Calculated properties

At the DFT-LDA level, NaI$_2$ (C2/m) shows a volume of 35.5 A^3/atom.
At the vdW-DF3-opt1 level, Hf$_2$Sn$_3$S$_{10}$ (P$\bar{3}$m1) shows a volume of 22.3 A^3/atom.
At the DFT-LDA level, Cd2Fe3Si (R-3m) (+2.4% biaxial strain in the (0001) plane) shows a volume of 13.7 A^3/atom.
At the rVV10 level, Ni$_2$InF$_8$ (C2/m) (remark: not the ground state; doubtful) shows a volume of 12.4 A^3/atom.